Relaxed structures from a DFT study of these cases:
- a (001) superlattice of perovskite BaTiO3 and BaZrO3; 3 and 1 cation planes in turn, stress-free
- perovskite BaZrO3; stress-free

They can include metastable forms, forms that only their symmetry keeps from distorting, and reference structures, such as a clean host or a free molecule. Many lattices were held, and may come from another functional. Learned potentials proposed many of the starting structures, and made any amorphous part.

A crystal, started in the perovskite structure (8 Ba, 24 O, 6 Ti and 2 Zr atoms), loosely relaxed in PBEsol with the lattice free:
40
Lattice="4.0857 4.0754 0.0001 4.0781 -4.0678 0 -0.0002 -0.0003 -15.9737" pbc="T T T"
O 2.077 -2.004 -15.853
Ba 4.065 -0.03 -15.856
O 2.096 2.066 -15.852
Ba 4.064 4.047 -15.855
O 4.172 -2.008 -13.914
O 2.052 0.072 -13.91
O 6.163 0.078 -13.911
Ti 1.939 1.923 -13.908
Ti 6.02 1.927 -13.908
O 4.174 2.035 -13.906
O 2.101 2.079 -11.95
O 2.101 -1.993 -11.95
Ba 4.039 -0.049 -11.949
Ba 4.043 4.023 -11.949
O 4.174 -2.019 -9.994
O 2.067 0.074 -9.998
O 6.145 0.078 -9.998
Ti 1.936 1.928 -9.997
Ti 6.018 1.932 -9.997
O 4.178 2.057 -9.996
O 2.101 -2.031 -8.042
Ba 4.035 0.005 -8.042
Ba 8.117 0.008 -8.042
O 2.108 2.041 -8.042
O 4.172 -2.029 -6.085
Ti 1.935 -1.924 -6.082
Ti 6.015 -1.92 -6.082
O 2.051 -0.063 -6.079
O 6.161 -0.061 -6.077
O 4.178 2.014 -6.078
Ba 4.056 -4.038 -4.136
O 2.092 -2.055 -4.138
Ba 4.065 0.038 -4.135
O 2.082 2.014 -4.137
O 4.094 -2.29 -1.994
Zr 2.045 -2.031 -2.008
O 2.317 0.004 -2.008
O 5.875 0.008 -2.009
Zr 2.049 2.038 -2.008
O 4.098 2.301 -2.023

A crystal, started in the perovskite structure (Ba4Ti3ZrO12), loosely relaxed in PBEsol with the lattice free:
{"group": "Pm", "cell": {"a": 5.755, "b": 15.985, "c": 5.767, "beta": 90.28}, "sites": [["Ba", "2c", 0.0066, 0.3778, 0.9925], ["Ba", "2c", 0.5003, 0.1332, 0.4923], ["Ba", "2c", 0.5065, 0.3778, 0.4926], ["Ba", "2c", 0.9993, 0.1331, 0.9924], ["O", "1a", 0.2162, 0, 0.783], ["O", "1a", 0.2817, 0, 0.2825], ["O", "1a", 0.7166, 0, 0.7176], ["O", "1a", 0.7821, 0, 0.2173], ["O", "1b", 0.2372, 0.5, 0.2584], ["O", "1b", 0.2399, 0.5, 0.7438], ["O", "1b", 0.7367, 0.5, 0.7579], ["O", "1b", 0.7405, 0.5, 0.2433], ["O", "2c", 0.2396, 0.255, 0.2598], ["O", "2c", 0.2576, 0.2548, 0.7579], ["O", "2c", 0.4935, 0.3777, 0.0065], ["O", "2c", 0.4984, 0.1333, 0.0071], ["O", "2c", 0.743, 0.255, 0.7634], ["O", "2c", 0.7542, 0.2547, 0.2616], ["O", "2c", 0.9935, 0.3777, 0.5064], ["O", "2c", 0.9987, 0.1333, 0.5072], ["Ti", "1b", 0.0263, 0.5, 0.4973], ["Ti", "1b", 0.5263, 0.5, 0.9973], ["Ti", "2c", 0.001, 0.255, 0.4725], ["Ti", "2c", 0.5012, 0.255, 0.9726], ["Zr", "1a", 0.4993, 0, 0.9983], ["Zr", "1a", 0.9997, 0, 0.4984]]}

A crystal, started in the perovskite structure (Ba4Ti3ZrO12), relaxed in PBEsol with the lattice free:
{"group": "Pmc2_1", "cell": {"a": 15.956, "b": 5.755, "c": 5.789}, "sites": [["Ba", "4c", 0.1223, 0.25, 0.5132], ["Ba", "4c", 0.367, 0.2494, 0.5076], ["O", "2a", 0, 0.0085, 0.2388], ["O", "2a", 0, 0.4919, 0.2382], ["O", "2b", 0.5, 0.0309, 0.2797], ["O", "2b", 0.5, 0.4691, 0.7185], ["O", "4c", 0.1223, 0.25, 0.9881], ["O", "4c", 0.245, 0.4904, 0.2404], ["O", "4c", 0.2451, 0.0063, 0.2368], ["O", "4c", 0.3666, 0.2503, 0.9914], ["Ti", "2a", 0, 0.25, 0.0286], ["Ti", "4c", 0.2449, 0.25, 0.0283], ["Zr", "2b", 0.5, 0.2502, 0.001]]}

A crystal, started in the perovskite structure (Ba4Ti3ZrO12), relaxed in r2SCAN+rVV10 with the lattice free:
{"group": "Pmc2_1", "cell": {"a": 15.972, "b": 5.788, "c": 5.824}, "sites": [["Ba", "4c", 0.1224, 0.25, 0.5129], ["Ba", "4c", 0.3678, 0.2498, 0.5073], ["O", "2a", 0, 0.0098, 0.238], ["O", "2a", 0, 0.4904, 0.2378], ["O", "2b", 0.5, 0.0134, 0.2624], ["O", "2b", 0.5, 0.4871, 0.7364], ["O", "4c", 0.1223, 0.25, 0.9883], ["O", "4c", 0.2453, 0.4902, 0.2387], ["O", "4c", 0.2454, 0.0085, 0.2373], ["O", "4c", 0.3665, 0.2501, 0.9914], ["Ti", "2a", 0, 0.25, 0.03], ["Ti", "4c", 0.245, 0.25, 0.0296], ["Zr", "2b", 0.5, 0.2501, 0.0009]]}

A crystal, started in the perovskite structure (Ba4Ti3ZrO12), relaxed in LDA with the lattice free:
{"group": "Pmc2_1", "cell": {"a": 15.882, "b": 5.684, "c": 5.705}, "sites": [["Ba", "4c", 0.1221, 0.2501, 0.5108], ["Ba", "4c", 0.366, 0.2495, 0.506], ["O", "2a", 0, 0.0066, 0.2409], ["O", "2a", 0, 0.4939, 0.2403], ["O", "2b", 0.5, 0.0401, 0.2894], ["O", "2b", 0.5, 0.46, 0.7098], ["O", "4c", 0.1222, 0.25, 0.99], ["O", "4c", 0.2447, 0.492, 0.2428], ["O", "4c", 0.2448, 0.0042, 0.2387], ["O", "4c", 0.3665, 0.2502, 0.9931], ["Ti", "2a", 0, 0.25, 0.0245], ["Ti", "4c", 0.2447, 0.2499, 0.024], ["Zr", "2b", 0.5, 0.2502, 0.0009]]}
